First-principles data

| Crystal | Space group | Case | Functional | Remark | Result |
|---|---|---|---|---|---|
| MgLa$_2$Zn | Fm$\bar{3}$m, cubic | - | HISS | without LO-TO splitting | top optical phonon 204 cm⁻¹ |
| Cd$_5$STe$_4$ | R3m, rhombohedral | uniaxial strain ∥ [1$\bar{1}$00]: +1.6% | r2SCAN meta-GGA | - | lowest optical phonon at the zone centre (negative if imaginary) 21.09 cm⁻¹ |